formula, symmetry, case, method, remark, magnetic moment of Mo [μB]
Cu, No. 225, "solute element Mo at the (100)-oriented free surface, unreconstructed, with the step along [011], on the vicinal (9 -1 1) surface with terraces 11.4 Å wide, one Mo per 7.6 Å of step, with Mo as an adatom on the terrace", RPBE on rescaled PBEsol geometries, relaxed with another moment than this method's, 3.4